Compound; System; Method; Remark; Result
manganese dioxide (100)/calcium sulfide (100); -; r2SCAN+rVV10 with HSE06 band edges; -; "valence band lineup (film measured from the substrate) -1.12 eV; conduction band lineup (film measured from the substrate) -2.74 eV"
largely disordered Hf3Cr on amorphous Al2O3 with 4.5 O/nm² between them; -; r²SCAN; "a learned potential made the glass; this method failed its lab check"; eWF 3.625 eV
Pd(001) contact on GaAs(001) with Ga replaced by Ge at the interface; at a coverage of 1.56 × 10¹⁴ atoms cm⁻²; HSE06; "an idealized interface; the same calculation in r2SCAN failed its lab check on Si and Ge"; "energy change on moving the impurity from the main interface site to the Ga site in the bulk of GaAs 1.37 eV; energy difference (Ga site in the 3rd atomic plane of GaAs minus main interface site) 0.53 eV; relative energy when substituting for Ga in the first GaAs atomic layer (main interface site = 0) 0.00 eV"
palladium(111)/monolayer tungsten disulfide; -; r2SCAN+rVV10; -; "unrelaxed separation energy per unit area 1.249 J/m2; interfacial separation d_int 2.296 Å; contact work function 5.337 eV; ΔE_vac on adding the sheet -0.471 eV"
platinum digermanide (010) on top of CuBS2(110); -; r2SCAN+rVV10 with HSE06 band edges; this method failed a lab check: a barrier's change between two metals on one substrate; "electron injection barrier 1.34 eV; hole injection barrier 1.40 eV"
arsenene on SnSb2Te4; -; r2SCAN+rVV10; -; "adhesion energy 13.50 meV/Å^2; interface spacing 3.614 Å; interfacial dipole 0.037 eV"
K2PtS2(011)/boron arsenide (110); -; r2SCAN+rVV10 with HSE06 band edges; -; "valence band lineup (film measured from the substrate) 0.23 eV; conduction band lineup (film measured from the substrate) 0.88 eV"
Cmc21 Al4CO4(110) on P-31m CaSb2O6(11-20); -; r2SCAN+rVV10; -; "work of separation W_sep 2.30 J/m2; shortest interfacial contact distance 1.79 Å; interfacial dipole -0.16 eV"